Simulation summary

crystal, symmetry, case, method, remark, result
monoclinic Al7GaN8, Cm, "Ti_Ga defect, ordered compound, μ_i set to the pure elements", hybrid DFT (HSE06), a hybrid suits this metal reservoir poorly; not checked against measurements, "ΔH_f (E_F = E_VBM + E_g/2) -1.66 eV; q minimizing the formation energy E_f(q) at E_F = E_g/2 above the VBM 1 e; defect formation energy ΔH_D,q (q = +1, E_F = E_V) -4.27 eV; defect formation energy ΔH_D,q (q = 0, E_F = E_V) -0.75 eV; defect formation energy ΔH_D,q (q = -1, E_F = E_V) 4.16 eV"
molybdenite (MoS2), P6_3/mmc, "W_Mo defect, chemical potentials referenced to the elemental phases", hybrid DFT (HSE06), a hybrid suits this metal reservoir poorly; not checked against measurements, "ΔH_f (E_F = E_VBM + E_g/2) 0.16 eV; q minimizing the formation energy E_f(q) at E_F = E_g/2 above the VBM 0.00 e; defect formation energy ΔH_D,q (q = 0, E_F = E_V) 0.16 eV"